According to MACE-MPA-0 (machine-learned potential), the (001) surface of Ca1 In1 Mg1 [Pnma, no. 62] (thickness t = 17.5 Å) has a surface energy of 0.70 J m-2.
Measurements on Cu1 Se1 Tl1 (P4/nmm) find a formation enthalpy of -81.37 kJ/mol, or -0.2811 eV/atom (298 K, EMF). According to rev-vdW-DF2, Cu1 Se1 Tl1 [P4/nmm, no. 129] has a ΔEf of -0.21 eV atom⁻¹.
At the DFT (r2SCAN) level, AlBAs2 [P1] shows a lattice parameter a of 3.665 Å, a b of 6.545 Å and a lattice constant c of 9.687 Å.
According to PET-OMat-S (machine-learned potential), Vac_Mg× in Mg1 Pd4 Sb1 [C2/m, no. 12] (supercell size: 36 atoms, reference: pure elements) has a defect formation enthalpy ΔHf of 2.07 eV.